Calculated properties

monoclinic K4NiPdTe4 (C2/m)
functional: DFT-LDA
remark: doubtful: it includes the strain energy of another functional's geometry
formation energy: -0.7 eV/atom

hexagonal CaGaNi2 (P63/mmc)
functional: MACE-MPA-0 (machine-learned potential)
lowest optical phonon at the zone centre (negative if imaginary): 50.45 cm⁻¹

BaRuSbO6 (P312)
functional: DFT (r2SCAN)
lattice constant a: 5.277 Å
lattice constant c: 5.776 Å

tetragonal YbZn11 (I41/amd), neutral ytterbium-on-zinc antisite defect (Yb_Zn) (site 2 of 3), supercell of 24 atoms
functional: DFT (r2SCAN)
mean outward shift of the defect site's first shell of neighbours: 0.153 Å
largest shift of a host atom: 0.456 Å

rhombohedral As3Ga4InSb2(11-20) surface (R3m), 6.3-Å-thick slab
functional: DFT (PBEsol)
surface energy: 0.6 J/m2

tetragonal Co5Ru4 (I4/mmm)
functional: DFT (r2SCAN)
formation energy: 0.2 eV/atom

ScRh2Ni (P4/mmm), Cu substituting for Ni, 1 in 8
functional: SevenNet-l3i5 (machine-learned potential)
substitution energy: 0.1 eV

hexagonal BaCaGe4Rh6 (P6/mmm)
functional: DFT (r2SCAN)
remark: doubtful
density of states within about 0.4 eV of the Fermi level: 0.387 states/eV per atom

tetragonal Co2NiPd11Sb2 (I4/mmm)
functional: DFT (r2SCAN)
magnetic moment: 0.5 μB/atom

rhombohedral Pt3SnSr2 (R-3m), neutral interstitial hydrogen (H_i), supercell of 24 atoms
functional: DFT (r2SCAN)
largest shift of a host atom: 0.134 Å

CaGe2O5 (Pbam), V substituting for Ge (6-fold site), 1 in 8
functional: r2SCAN+rVV10
net spin moment of the cell: 1 μB
largest spin moment on one atom: 0.846 μB

monoclinic Br4CaLi2 (C2/m)
functional: DFT (PBEsol)
bulk modulus: 12 GPa

tetragonal Co4Ge6Mn (I-42m)
functional: DFT (PBEsol)
lowest optical phonon at the zone centre (negative if imaginary): 89.04 cm⁻¹

CrNa3O4, film, in (100) orientation,, thickness: approx. 10 Å, indexing: ordered cell
functional: hybrid DFT (HSE06)
magnetic moment: 0.1 μB/atom

rutile (titania), titanium-site lithium (Li_Ti), 1 of 16 replaced
functional: DFT (r2SCAN)
net spin moment of the cell: 1.017 μB
largest spin moment on one atom: 0.167 μB

tetragonal HfNi8(100) surface (I4/mmm), 7.6-Å-thick slab
functional: DFT (r2SCAN)
remark: doubtful: it includes the strain energy of another functional's geometry
surface energy: 2.5 J/m2

orthorhombic Mg5SSe4(010) surface (Immm), 8.1-Å-thick slab
functional: hybrid DFT (HSE06)
mean distance to the nearest neighbour: 2.640 Å
distance between the film's outermost nuclei: 5.657 Å
shortest distance between two atoms: 2.520 Å

tetragonal NiTa (P4/mmm)
functional: DFT (r2SCAN)
lattice constant a: 2.737 Å
lattice constant c: 3.743 Å

hexagonal CuGaMn (P63/mmc), copper-site gold (Au_Cu), 1 of 12 replaced
functional: DFT-LDA
remark: doubtful: it includes the strain energy of another functional's geometry
substitution energy: 0.3 eV

orthorhombic NiTi2(010) surface (Cmcm), 8.6-Å-thick slab
functional: MEAM (force field)
surface energy: 2.5 J/m2

tetragonal cesium silver bismuth chloride (Cs2AgBiCl6) (I4/m)
functional: DFT (PBEsol)
lattice constant a: 7.533 Å
lattice constant c: 10.71 Å
density: 4.345 g/cm³
mean distance to the nearest neighbour: 2.851 Å
shortest distance between two atoms: 2.644 Å

PtCoNiCuRu4 (I4mm)
functional: DFT (PBEsol)
formation energy: 0.2 eV/atom

monoclinic CrMgO7P2 (C2), neutral oxygen vacancy (V_O) (site 3 of 4), supercell of 33 atoms
functional: DFT (r2SCAN)
net spin moment of the cell: 12 μB
largest spin moment on one atom: 3.361 μB

tetragonal Ca9In4(101) surface (I4/m), 9.8-Å-thick slab
functional: DFT (PBEsol)
work function: 2.7 eV